According to r2SCAN meta-GGA, MoCu3Al6 (space group P3m1) has a density ρ of 4.912 g/cc, an average nearest-neighbour interatomic distance of 2.503 angstrom, an a-axis lattice constant of 4.098 angstrom, a unit-cell parameter c of 10.42 angstrom and a mean bond length between the Mo site and its 11 nearest neighbours of 2.703 angstrom.
At the r2SCAN meta-GGA level, ordered MgZr0.5Ti0.5Ni2Bi2 (space group I-4, No. 82) shows a ΔH_f of -0.4 eV/atom.
According to AM05, Rb2O (space group Fm-3m) (on the lattice of K2O) has a Voigt–Reuss–Hill shear modulus of 15.89 GPa, a Hill Young's modulus E_H of 43.13 GPa, an elastic tensor component C11 of 95.48 GPa, an elastic tensor component C12 of 27.80 GPa and an elastic tensor component C44 of 9.05 GPa.
According to DFT-LDA, Gd1 Sn3 (space group Pm-3m, No. 221) (remark: not the ground state) has a magnetic moment of 1.7 μB/atom.
According to r2SCAN meta-GGA, As2 Sc3 Te1 (space group P-3m1, No. 164) has an elastic tensor component C33 of 139.9 GPa, an elastic tensor component C44 of 65.05 GPa, a Hill-averaged Poisson ratio of 0.225, a polycrystalline P-wave velocity of 5.512 km/s, a v_t (polycrystal) of 3.284 km/s and an elastic Debye temperature θ_D of 385.2 K.
According to DFT (PBEsol), W4Ir3RhCo2 (space group C2) (on the lattice of Ru4Ir3RhCo2) has a density of states within about 0.2 eV of the Fermi energy of 0.816 states/eV per atom.
At the r2SCAN meta-GGA level, Co1 S1 (space group P6_3/mmc, No. 194) shows an optical reflectivity at a wavelength of 589 nm of 55.93 %, a 589 nm refractive index of 3.004, a 589 nm extinction coefficient of 3.352, a 193 nm refractive index of 1.703 and a 193 nm extinction coefficient of 1.248.
According to r2SCAN meta-GGA, Co5 Mn2 Pd1 (space group R3m, No. 160) has a density ρ of 8.637 g/cc, an average nearest-neighbour interatomic distance of 2.511 angstrom, an a-axis lattice constant of 2.610 angstrom, a unit-cell parameter c of 49.95 angstrom and a mean bond length between the Mn site and its 12 nearest neighbours of 2.645 angstrom.
According to DD-RSH-CAM, Al2 I1 Na1 S3 (space group Cm, No. 8) has a calculated band-gap energy of 4.5 eV.
At the r2SCANh level, Cr1 O6 Sr2 Ta1 (space group P4/mbm, No. 127) (remark: not the ground state) shows a calculated band-gap energy of 1.6 eV.
According to r2SCAN meta-GGA, Au2 Ga2 Sr1 (space group P4/nmm, No. 129) (at 2 GPa) has an a-axis lattice constant of 4.473 angstrom, a unit-cell parameter c of 10.43 angstrom, a density ρ of 9.884 g/cc, an average nearest-neighbour interatomic distance of 2.741 angstrom, a d_min(Au–first shell) of 2.547 angstrom and a longest Au–neighbour distance in the first coordination sphere of 2.611 angstrom.
According to DFT (PBEsol), In3 Mg2 Si4 Sr2 Zn1 (space group Cm, No. 8) has a calculated band-gap energy of 0.0 eV.
At the r2SCAN meta-GGA level, Cd1 Cu2 Pb1 S3 Se1 (space group P1, No. 1) shows a density of states within about 0.2 eV of the Fermi energy of 0.292 states/eV per atom.
At the HSE06 hybrid DFT level, Ag2 Bi1 In5 Ni2 (space group P3m1, No. 156) shows a density of states within about 0.2 eV of the Fermi energy of 0.368 states/eV per atom.
According to DFT (PBEsol), BiMn2F9 (space group P-3m1) has a largest on-site spin moment of 3.701 Bohr magnetons.
At the HSE06 hybrid DFT level, Nb1 Si4 Ti2 V1 (space group Pmmm, No. 47) shows a density of states within about 0.2 eV of the Fermi energy of 0.328 states/eV per atom.